Simulation summary

When a (110) film of MgZrZn2 (about 9 Å thick) is calculated with HSE, the E_vac − EF is 3.84 eV.

When a slab model of the (11-20) surface of Sc2SnN (about 10 Å thick (on the ordered crystal's own axes), with Y for the outermost Sc) is calculated with HSEsol, the E_vac − EF is 2.80 eV.

When a (110) slab of Ag4Al (space group I4/m) (4.5 Å film) is calculated with r²SCAN, the E_vac − EF is 3.93 eV.

When a (110) slab of MoRhPt (space group I4mm) (9.7 Å film) is calculated with HSE, the E_vac − EF is 4.80 eV.

When a slab model of the (100) surface of V3Rh7 (about 13 Å thick ({110} on the underlying cubic axes)) is calculated with HSE, the E_vac − EF is 4.22 eV.

When a (110) slab of Y5Ru4Ni (space group P4/mmm) (7.1 Å film) is calculated with r²SCAN+rVV10, the E_vac − EF is 3.89 eV.

When the (100) surface of MoAl (space group P4/nmm) (8.0 Å film) is calculated with r²SCAN, the E_vac − EF is 4.08 eV.

We ran HSE12s on the (11-20) surface of Y2RhZn6 (space group P-3m1) (8.4 Å film) and found that its E_vac − EF is 4.06 eV.

We ran GGA-PBEsol on the (010) surface of Cu4Al (space group P21/m) (8.3 Å film) and found that its E_vac − EF is 4.91 eV.

When the (001) surface of YNiAu (space group P21/c) (3.4 Å film) is calculated with DFT-LDA, the E_vac − EF is 3.51 eV.

When a slab model of the (010) surface of PtPd4Bi (about 8 Å thick (on the ordered crystal's own axes), with Au for the outermost Pd) is calculated with GGA-PBEsol, the E_vac − EF is 5.17 eV.

When a (010) slab of TiAl2 (space group Pmmn) (9.4 Å film) is calculated with r²SCAN, the E_vac − EF is 3.99 eV.

We ran r²SCAN on a (001) slab of Sc2Zr2N3 (space group C2/m) (16.3 Å film) and found that its E_vac − EF is 3.48 eV.

When a (010) slab of Ni3CuSn3 (space group Cm) (6.1 Å film) is calculated with GGA-PBEsol, the E_vac − EF is 4.48 eV.

When the (10-10) surface of Au7Cu2 (space group P-62m) (20.0 Å film) is calculated with r²SCAN, the E_vac − EF is 5.09 eV.

We ran GGA-PBEsol on a (10-10) slab of PdAu3Cu2In3 (space group P-62m) (13.2 Å film) and found that its E_vac − EF is 4.83 eV.

We ran r²SCAN+D4+SOC on a (11-20) slab of LiSrP (space group P-6m2) (4.2 Å film) and found that its E_vac − EF is 1.84 eV.

When the (11-20) surface of BaCuSi (space group P-6m2) (8.2 Å film) is calculated with r²SCAN+SOC, the E_vac − EF is 2.84 eV.

In the lab, TaSi2 (P6222) shows a work function of 4.71 eV (298 K). When a (11-20) slab of C40 tantalum disilicide (space group P6422) (5.6 Å film) is calculated with HSEsol, the E_vac − EF is 4.21 eV.

Measurements on Cr (α, bcc, Im-3m) find a work function of 4.5 eV. When a (311) slab of alpha-chromium metal (4.7 Å film) is calculated with r²SCAN (remark: doubtful), the E_vac − EF is 3.79 eV.

We ran r²SCAN+SOC on a (100) slab of YAu2Ga2 (space group P4/nmm) (4.3 Å film) (remark: doubtful: the cells may differ in a second way, such as a distortion that only some of them made, so their differences needn't come from the stated change) and found that its E_vac − EF is 4.16 eV.

When a slab model of the (101) surface of CaY4Pt5 (about 10 Å thick ({510} on the underlying cubic axes)) is calculated with GGA-PBEsol, the E_vac − EF is 3.72 eV.

We ran r²SCAN on a (101) slab of Pd2CuAl3 (space group P4/mmm) (8.6 Å film) and found that its E_vac − EF is 4.45 eV.

When a (100) slab of Y2GaSi2 (space group Immm) (6.0 Å film) is calculated with SCAN+rVV10, the E_vac − EF is 3.58 eV.